1. near-interface interstitial H atom in the pseudomorphic Al₀.₂₅Ga₀.₇₅As-on-GaAs(001) stack, 5.6 Å into the Al0.25Ga0.75As from interface 1, bonded to 1 As + 1 Ga at charge +1, bonded to 1 Al at charge -1: HSE (remark: one site in one model; its depth differs with its charge; this method missed its lab check) transition level above valence band of GaAs (+1/-1) 0.65 eV, transition level below conduction band of GaAs (+1/-1) 0.59 eV, transition level above valence band of Al0.25Ga0.75As (+1/-1) 0.79 eV, transition level below conduction band of Al0.25Ga0.75As (+1/-1) 0.78 eV
2. amorphous indium gallium zinc oxide with an atomic ratio of In:Ga:Zn = 2:1:3, O atom (bonded to 2 In and 2 Zn; 3.50 Å from the defect) at an O vacancy holding one H (charge -1; as H on metal; the missing O was bonded to 3 In; nearest metals In at 2.1 Å, In at 2.6 Å, In at 2.6 Å, Ga at 2.6 Å and Ga at 3.1 Å): r²SCAN (remark: not checked against measurements; a learned potential made the glass; the structure isn't a minimum in HSE06; it may ionize in a larger cell; metals trap two of the electrons, and in HSE06 such forms are almost never as stable as charge +1; without the cell's charged background, about 0.2 eV higher per unit of positive charge; with the core hole its sign may differ) initial-state O 1s binding-energy shift (relative to its element's mean in the defect-free film) 0.04 eV, initial-state O 1s binding-energy shift (relative to the same atom without the defect) 0.02 eV
3. thermal ALD of Ni2Al3 on Al-terminated Ni2Al3(10-11) from NiCp(NO), then Al(N(CH3)2)3, then H2, doses: 10 Pa for 2 s then 100 Pa for 10 s then 100 Pa for 10 s, with 5 s purges: a mean-field microkinetic model on optB88-vdW//rev-vdW-DF2 (worse than guessing on published processes) (remark: this model missed its lab check; growth from the precursor alone may be false; the model has no sink for the precursor's carbon, so any that stays limits growth; saturation is unsure, as dense layers rebuild the surface; no growth of Ni2Al3, with solid AlN favoured; that may be false, as this functional puts deposition too far uphill; not yet steady) net Al growth per cycle (400 °C) 0.00 atoms/nm², net Ni growth per cycle (400 °C) 0.022 atoms/nm²
4. polar orthorhombic (Pca21) Hf0.5Zr0.5O2 with Sr on 6.25% of the cation sites and W on 6.25% of the cation sites, stress-free, one quasi-random Hf14Zr14Sr2W2O64 cell, single domain, axis 1 the long one and 3 along the polarization as counted from fluorite: DFT-LDA (remark: not checked against measurements) elastic constant C44 83 GPa, elastic constant C55 84 GPa, elastic constant C66 121 GPa
5. (001)-oriented polar orthorhombic HfO₂ (space group Pca2_1) between short-circuited (110)-oriented tungsten electrodes, 8 cation planes thick, bcc W strained to fit the film, abrupt single-domain model, polarization counted from cubic fluorite, with 1/2 O removed for each outermost cation at its top interface, polarized toward the top interface: r²SCAN+rVV10 (remark: the same calculation in HSE06 missed its lab check) electron barrier (interface that the polarization points away from) 1.74 eV, electron barrier (interface that the polarization points toward) 1.49 eV, hole barrier (interface that the polarization points away from) 3.22 eV, hole barrier (interface that the polarization points toward) 3.46 eV
6. reaction Ni(tmeda)Cl2* → Ni(CH3N(CH2)CH2CH2N(CH3)CH3)Cl2* + H* on Ni/Si-terminated NiSi(111) precovered with 2.6 H per nm², 1.54 nm² cell, tmeda: tetramethylethylenediamine: harmonic transition-state theory on RPBE//rev-vdW-DF2 (remark: only an estimate, as no saddle converged; may be too fast, as any rise to the separated fragments isn't counted; may be bound too weakly, as this method favours another spin) log10 of the reaction probability per collision from the gas (300 °C, if the layer doesn't block it) -23.7
7. a-InGaO (In:Ga = 2:1), In atom (bonded to 5 O; 3.62 Å from the defect) at an O vacancy with one H 4.1 Å away (charge -1; as H on metal; the missing O was bonded to 1 In and 2 Ga; the metals nearest to the vacant site are In at 1.6 Å, In at 1.6 Å, In at 2.9 Å, In at 3.2 Å and Ga at 3.5 Å): HSE06 on r²SCAN geometries (remark: such values missed their lab check, which had only other elements; a learned potential made the glass; metals trap two of the electrons, and in HSE06 such forms are almost never as stable as charge +1) quadrupole coupling C_Q of ¹¹⁵In -199 MHz
8. bare NiAl(110), ordered monolayer of the carboxylic acid C12H24O2 (R-COOH → RCOO* + ½ H2, R = undecyl): optB88-vdW on rev-vdW-DF2 geometries (remark: not checked against measurements; a small difference, which magnifies errors) reaction energy per added molecule (on going from 3.46 to 4.33 per nm², negative if favourable) -3.4 eV